Computed values

Calculations on hexagonal W3HfS8 [P-6m2, No. 187] (-3% equibiaxial strain in (0001)) with PBE yield a calculated energy gap of 0.00 eV.
With WC, we obtain for tetragonal Fe3Co2Ni [P4/mmm, No. 123] a magnetic moment per atom of 2.07 μB per atom.
With PBE, we obtain for rhombohedral ordered Hf0.25Zr0.75O2 [R-3m, No. 166] (under 2.5 GPa) a unit cell dimension a of 3.601 Å, a cell length c of 35.29 Å, a theoretical density of 7.293 g cm⁻³, a mean distance to the closest neighbouring atom of 2.202 Å, a smallest first-neighbour distance of zirconium of 2.206 Å and a largest Zr–ligand distance in the first coordination shell of 2.211 Å.
With LDA, we obtain for trigonal WMoSeTe3 [P3m1, No. 156] (+0.5% equibiaxial strain in (0001)) a calculated energy gap of 0.53 eV.
With SCAN, we obtain for Ca2AsH [P-6m2] (at 6 GPa) a cell volume per atom of 25.0 Å³/atom.
With PET-OMat-S (machine-learned potential), we obtain for trigonal Ru3SiGe4 [P3m1, No. 156] (-2.25% equibiaxial strain in (0001)) a cell volume per atom of 17.7 Å³/atom.
With WC, we obtain for tetragonal YAlAs2 [P4/mmm, No. 123] (remark: doubtful) a density of states within about 0.2 eV of the Fermi energy of 0.261 states/eV per atom.
With PBEsol, we obtain for Ni5AuZn6 [Pmmm] a density of states within about 0.4 eV of the Fermi energy of 0.346 states/eV per atom, a G_VRH of 64.84 GPa and an E_Hill of 172.3 GPa.
Calculations on monoclinic CaMgOS [Cm, No. 8] with BLYP yield an electron effective mass of 0.36 m_0.
With r²SCAN+rVV10, we obtain for orthorhombic ordered ZnS0.5Se0.5 [Amm2, No. 38] a theoretical density of 5.064 g cm⁻³, a mean distance to the closest neighbouring atom of 2.463 Å, a unit cell dimension a of 3.568 Å, a unit-cell parameter b of 3.549 Å, a cell length c of 12.52 Å and a mean bond length between the Zn site and its 5 nearest neighbours of 2.541 Å.
With rVV10, we obtain for hexagonal InGaSSe [P-6m2, No. 187] (+1% equibiaxial strain in (0001)) a calculated energy gap of 0.29 eV.
With PBE+D3(BJ), we obtain for trigonal TiSnS4 [P-3m1, No. 164] a unit cell dimension a of 3.530 Å, a cell length c of 11.33 Å, a theoretical density of 4.005 g cm⁻³, a mean distance to the closest neighbouring atom of 2.497 Å, a smallest first-neighbour distance of tin of 2.544 Å and a largest Sn–ligand distance in the first coordination shell of 2.544 Å.